Compound & Space group & Functional & Remark & Result \\
\hline
Ca2Se4Si & #227 & DD-r2SCANH with spin-orbit coupling & - & computed band gap 1.2 eV \\
Ag8F48Mn7Th & #2 & HSE06 hybrid DFT & the magnetic order is undecided & net magnetic moment 0.2 μB per atom \\
Lu6ThPdGe2Si10 & Pm & r2SCAN meta-GGA & - & computed band gap 0.0 eV \\
Bi2Cu2Nb3 & #139 & r2SCAN meta-GGA & - & computed band gap 0.0 eV \\
AuCa6Ga17La6O6S36 & #1 & HSE06 hybrid DFT & - & formation energy -1.6 eV per atom \\
C3Hf2In3O2Sc7Sr2 & #99 & DFT (PBEsol) & - & volume 19 Å³ per atom \\
Cd5ClHOS5Zn & #6 & HSE06+D3 & - & computed least direct gap 2.41 eV; computed band gap with spin-orbit coupling 2.39 eV \\
Ba3Ge2N4 & #12 & r2SCAN meta-GGA & - & computed least direct gap 0.97 eV \\